Mn2Cr3AlSe8 (R-3m), I substituting for Se (next to 3 Cr and 1 Mn), 1 in 16 / r2SCAN+rVV10 / total spin magnetic moment of the cell 38.93 μB / largest atomic spin magnetic moment 4.391 μB
Pb3 S2 Se4 Sn3 (P-3m1), (10-10)-oriented surface, film thickness 3.6 Å / HISS / calculated smallest valence-to-conduction band gap at the same k-point 1.597 eV
WCoPt (Imm2), (010) surface, 9.2 Å film / DFT (PBEsol) / surface energy σ 3.46 J/m2
S7 Se3 Sn4 Zr1 (P3m1), substitutional I on the Se site (site 1 of 3), 1 out of 9 / vdW-DF-cx (remark: doubtful: it includes the strain energy of another functional's geometry) / substitution energy 0.01 eV